Calculated properties

* ZrS₂I₂, Br_{I} in a sheet, 1 in 12: DFT (r2SCAN) E_vac − E_CBM 4.59 eV
* Mg2FeTaO6 in R3: DFT (r2SCAN) (remark: not the ground state) maximum atom-resolved spin moment 3.996 Bohr magnetons
* trigonal CdZn₂S₂Te in #156, Va_{Cd}[0], 24-atom cell: DFT (r2SCAN) average nearest-neighbor outward relaxation at the defect site -0.130 angstrom, greatest distance moved by any host atom 0.179 angstrom
* HfCuGe2 in P4/nmm, Y substituting for Hf, 1 in 8: hybrid DFT (HSE06) density of states N(E) averaged over approximately EF ± 0.4 eV 0.322 states/eV per atom
* orthorhombic Sr₃Bi₂O in #63: SevenNet-0 (machine-learned potential) E_f -1.47 eV per atom
* β-InSe, Sc_{Se}, 1 in 16: hybrid DFT (HSE06) (remark: doubtful: the moment doesn't fit the electron count, so bands are partly filled on this k-mesh) calculated electronic gap between occupied and empty levels 0.000 eV, total spin moment per cell 1.5 Bohr magnetons, maximum atom-resolved spin moment 0.642 Bohr magnetons
* Sr3InCrO6 in R-3c, Tl substituting for In, 1 in 4: DFT (PBEsol) (remark: not the ground state) total spin moment per cell 12 Bohr magnetons, maximum atom-resolved spin moment 2.430 Bohr magnetons
* tetragonal NbWMo₁₄ in #123, Va_{Mo}[0] (site 5 of 5), 32-atom cell, from the pure elements: r²SCAN+rVV10 (remark: doubtful: it includes the strain energy of another functional's geometry) formation energy 3.46 eV
* In6AlP6As in P1, Si substituting for P (site 4 of 6), 1 in 12: SevenNet-l3i5 (machine-learned potential) substitutional energy 1.44 eV
* fluorite-type UN₂, (111) surface, 12.1 Å film: LDA (VWN)+SOC calculated band-gap energy 0.62 eV
* trigonal Ta₂Mo₂Se₅Te₃ in #156, Bi_{Te} (site 1 of 3), 1 in 9: MACE-MPA-0 (machine-learned potential) (remark: doubtful: it includes the strain energy of another functional's geometry) substitutional energy 0.91 eV
* monoclinic Ca₂Ir₂GaAl in #15: DFT (r2SCAN) E_f -0.67 eV per atom
* tetragonal MgIrZn in #107, (110) surface, 13.3 Å film: hybrid DFT (HSE06) density of states N(E) averaged over approximately EF ± 0.2 eV 0.282 states/eV per atom
* monoclinic NbP₂ in #12, (010) surface, 6.5 Å film: DFT (PBEsol) (remark: doubtful) vacuum work function 4.60 eV
* zinc-blende LiBr, Se_{Br}, 1 in 27: DFT (r2SCAN) total spin moment per cell 1 Bohr magnetons, maximum atom-resolved spin moment 0.569 Bohr magnetons
* tetragonal GdZnAsO in #129, Zn_{As}[0], 32-atom cell: hybrid DFT (HSE06) calculated widest gap in the density of states around EF 0.298 eV, calculated electronic gap between occupied and empty levels 0.000 eV, maximum atom-resolved spin moment 6.849 Bohr magnetons
* A15 Nb₃Ge in #223, Ta_{Ge}, 1 in 8: DFT (LDA) (remark: doubtful: it includes the strain energy of another functional's geometry) substitutional energy 0.59 eV
* B20 PtAl in P213, Mg substituting for Al, 25% Mg: LDA (VWN) density of states N(E) averaged over approximately EF ± 0.4 eV 0.363 states/eV per atom
* monoclinic Ca₃Pd₂Sn₃ in #12, (010) surface, 9.2 Å film: HSE12s calculated band-gap energy 0.00 eV
* orthorhombic Zr₂InAl in #47, (110) surface, 7.5 Å film: SG4 surface energy per unit area 1.59 J/m2
* monoclinic Sc₄CoSb in #15, Sc_{Sb}[0], 24-atom cell: hybrid DFT (HSE06) calculated electronic gap between occupied and empty levels 0.081 eV
* SrZrGe2O7 in C2, N substituting for O (site 3 of 4), 1 in 21: HLE17 total spin moment per cell 1 Bohr magnetons, maximum atom-resolved spin moment 0.671 Bohr magnetons
* PtSSe, 2D form: AM05 (remark: doubtful) ionization potential 6.26 eV
* MgCuP in P63mc: PET-MAD-S 1.6+D3(BJ) (machine-learned potential) E_f -0.48 eV per atom